PET-MAD-S 1.6 (machine-learned potential) predicts that LaLuY2N3F3 in Pm has a maximum zone-centre vibrational frequency of the computational cell of 654.7 cm^-1.
LDA gives a sheet of BiSbSe3 in R3m (1 layer) an ionization potential of 5.77 eV.
SevenNet-0 (machine-learned potential) predicts that monoclinic MnFeB8 in P2/m has an atomic volume of 7.2 A^3/atom.
PBEsol gives the (010) surface of Ge5SSe2Te2 in Cm (4.0 Å film) a computed lowest direct bandgap of 1.323 eV.